First-principles data

Ta5Rh4Pd(110) slab (#123), 8.0 Å film by r2SCAN+SOC (remark: doubtful: it includes the strain energy of another functional's geometry) → surface formation energy 2.73 J m⁻²
WP4 (C2/c), (001) surface, 8.1 Å film by r²SCAN → surface formation energy 1.09 J m⁻²
CoPt5Ni6 (Immm), (001) surface, 5.6 Å film by PET-OMat-S (machine-learned potential) → surface formation energy 2.05 J m⁻²
CoSn4(100) slab (#125), 12.4 Å film by r²SCAN → surface formation energy 0.81 J m⁻²
Zr8N3O2 (C2/m), (100) surface, 15.6 Å film by WC (remark: doubtful: it includes the strain energy of another functional's geometry) → surface formation energy 1.96 J m⁻²
Al4PAsSb2(11-20) slab (#156), 4.1 Å film by LDA (remark: doubtful: it includes the strain energy of another functional's geometry) → surface formation energy 0.60 J m⁻²
CrAl3 (P63/mmc), (0001) surface, 9.1 Å film by TM → surface formation energy 1.41 J m⁻²
PdCu8 (I4/mmm), (100) surface, 3.8 Å film by HSE (remark: doubtful: it includes the strain energy of another functional's geometry) → surface formation energy 1.47 J m⁻²
AgAuPdSn(110) slab (#216), 9.2 Å film by r²SCAN (remark: doubtful: the cells may differ in a second way, such as a distortion that only some of them made, so their differences needn't come from the stated change) → surface formation energy 0.73 J m⁻²
GaAlP2(001) slab (#11), 12.9 Å film by r²SCAN → surface formation energy 0.41 J m⁻²
Rb2PdO2(010) slab (#36), 22.3 Å film by SevenNet-0 (machine-learned potential) → surface formation energy 0.35 J m⁻²
HfN(10-10) slab (#194), 8.1 Å film by SevenNet-0 (machine-learned potential) → surface formation energy 1.95 J m⁻²
CoNiAs(110) slab (#216), 9.5 Å film by HSE (remark: doubtful: it includes the strain energy of another functional's geometry) → surface formation energy 1.37 J m⁻²
KLuO2(11-20) slab (#166), 5.0 Å film by r²SCAN → surface formation energy 1.46 J m⁻²
ScTe(110) slab (#129), 5.6 Å film by HSE (remark: doubtful: it includes the strain energy of another functional's geometry) → surface formation energy 0.28 J m⁻²
NiBi2(001) slab (#205), 9.7 Å film by GGA-PBEsol → surface formation energy 0.41 J m⁻²
Ag3SiTe4(100) slab (#121), 9.2 Å film by HSE (remark: doubtful: it includes the strain energy of another functional's geometry) → surface formation energy 0.34 J m⁻²
Ca4Mg5Sc(110) slab (#123), 5.4 Å film by GGA-PBEsol → surface formation energy 0.67 J m⁻²
ZrMoN(100) slab (#129), 6.4 Å film by GGA-PBEsol → surface formation energy 3.16 J m⁻²
Nb6Ni7 (R-3m), (10-11) surface, 8.2 Å film by HSE (remark: doubtful: it includes the strain energy of another functional's geometry) → surface formation energy 2.67 J m⁻²
SrZnO2 (Pnma), (010) surface, 5.0 Å film by r2SCAN+D4 → surface formation energy 1.68 J m⁻²
ScAgSn(11-20) slab (#187), 7.0 Å film by SevenNet-0 (machine-learned potential) → surface formation energy 0.92 J m⁻²
Nb4Ru (C2/m), (100) surface, 12.9 Å film by r2SCAN+SOC (remark: doubtful: it includes the strain energy of another functional's geometry) → surface formation energy 2.97 J m⁻²
Pt3Ag2(10-11) slab (#166), 4.8 Å film by HSE (remark: doubtful: it includes the strain energy of another functional's geometry) → surface formation energy 1.59 J m⁻²